clean Ir(111), band of the antisymmetric N-C stretch of CH3 bonded to N (mixed with the rock of CH3 bonded to N; the lower in wavenumber of 2 such; one mode per cell) at the reacting site before the step SiMe3* → SiMe2* + Me* (earlier: SiMe3(NMe2) dissociates at its bond to NMe2), cell area 1.0 nm²; PBEsol; average length of the stretching bonds: 1.464 Å
OH-terminated α-cristobalite SiO2(101) with 4.9 single Si-OH groups per nm², band of the symmetric N-C stretch of CH3 bonded to N (mixed with the torsion of OH bonded to Si; Si-O stretch of OH bonded to Si; the lower in wavenumber of 2 such; one mode per cell) at the reacting site after the step O-H* + SiMe2(NMe2)2 → O-SiMe(NMe2)2* + CH4, cell area 1.6 nm²; rev-vdW-DF2 (remark: the product may have lower forms); average length of the stretching bonds: 1.473 Å
Ru(0001), with a quarter layer of O in hcp hollows (2×2), band of the antisymmetric Ti-O stretch of O bonded to three Ru and Ti (mixed with the Ru-O stretch of O bonded to three Ru and Ti; symmetric Ti-N stretch of N bonded to two C and Ti; one mode per cell) at the reacting site after the step Ti(NMe2)4 → Ti(NMe2)3* + NMe2*, 1.0 nm² cell; PBEsol (remark: the product may have lower forms); average length of the stretching bonds: 1.955 Å
SH/H-terminated Ge(100)-(2×1) (one of each per dimer, all SH on the same side of the dimer row), band of the Ge-H stretch of GeH bonded to three Ge (4 modes per cell) at the reacting site before the step S-H* + HfCl4 → S-HfCl3* + HCl, cell area 1.3 nm²; r²SCAN+rVV10; average length of the stretching bonds: 1.539 Å; Cartesian force constant of the bonded pair projected onto the bond axis: 15.3 eV/Å²
HfO2(-111) (monoclinic, hydroxylated, terminal OH 2.3/nm², bridging OH 2.3/nm²), band of the Hf-O stretch of O bonded to Hf and Mo (mixed with the Mo-O stretch of O bonded to three Hf and Mo; the higher in wavenumber of 2 such; one mode per cell) at the reacting site after the step O-MoO2Cl* + H2O → O-MoO2(OH)* + HCl (earlier: MoO2Cl2 binds at O-H and loses Cl as HCl), cell area 1.3 nm²; rev-vdW-DF2 (remark: the product may have lower forms); average length of the stretching bonds: 2.207 Å
4H-SiC(0001), with one H on each top Si atom, band of the Si-H stretch of SiH bonded to three C (5 modes per cell) at the reacting site before the step Si-H* + Hf(NMe2)4 → Si-Hf(NMe2)3* + HNMe2, 1.0 nm² cell; r²SCAN+rVV10; average length of the stretching bonds: 1.490 Å; Cartesian force constant of the bonded pair projected onto the bond axis: 15.8 eV/Å²
amorphous InGaZnO4 surface with 6.9 OH groups per nm², band of the O-H stretch of OH bonded to Ga and In (one mode per cell) at the reacting site after the step O-H* + O-SiH2(NEt2)* → (O)2SiH2* + HNEt2 (earlier: SiH2(NEt2)2 binds at O-H and loses NEt2 as HNEt2), cell area 1.2 nm²; PBEsol (remark: one small patch, and a learned potential made the glass; the product may have lower forms); average length of the stretching bonds: 0.975 Å
otherwise H-terminated Si(110), band of the Si-H stretch of SiH bonded to three Si (4 modes per cell) beside the reacting site before the step SiCl4(g) → SiCl3* + Cl* (at two bonded surface atoms (bare Si and bare Si)), cell area 1.3 nm²; r²SCAN+rVV10; average length of the stretching bonds: 1.495 Å; Cartesian force constant of the bonded pair projected onto the bond axis: 15.8 eV/Å²
hydroxylated (0001) surface of α-Al2O3 at a bridging OH coverage of 15.3 nm⁻², band of the O-H stretch of weakly hydrogen-bonded OH bonded to two Al (the higher in wavenumber of 2 such; one mode per cell) at the reacting site before the step O-H* + O-SiMe2(NMe2)* → (O)2SiMe2* + HNMe2 (earlier: SiMe2(NMe2)2 binds at O-H and loses NMe2 as HNMe2), cell area 1.4 nm²; PBEsol; average length of the stretching bonds: 0.967 Å
AlN(10-10) with OH and H coadsorbed one per site on all first-layer Al and N atoms respectively, band of the antisymmetric Hf-N stretch of N bonded to two C and Hf (mixed with the rock of CH3 bonded to N; skeletal bend at N bonded to two C and Hf; 2 modes per cell) at the reacting site after the step O-H* + Hf(NMe2)4 → O-Hf(NMe2)3* + HNMe2, cell area 0.9 nm²; rev-vdW-DF2 (remark: the product may have lower forms); average length of the stretching bonds: 2.079 Å
clean Mo(110), band of the C-H stretch of CH3 bonded to C (one mode per cell) at the reacting site after the step Pt(MeCp)Me3 → Pt(MeCp)Me2* + Me*, cell area 1.1 nm²; r²SCAN+rVV10 (remark: other bonds also changed, which the equation doesn't show; the product may have lower forms); average length of the stretching bonds: 1.096 Å; Cartesian force constant of the bonded pair projected onto the bond axis: 29.2 eV/Å²
clean monoclinic ZrO2(-111) surface, band of the C-H stretch of CH3 bonded to N (the higher in wavenumber of 2 such; one mode per cell) at the reacting site after the step SiMe3(NMe2) → SiMe3* + NMe2*, cell area 1.3 nm²; r²SCAN+rVV10 (remark: the product may have lower forms); average length of the stretching bonds: 1.096 Å; Cartesian force constant of the bonded pair projected onto the bond axis: 28.8 eV/Å²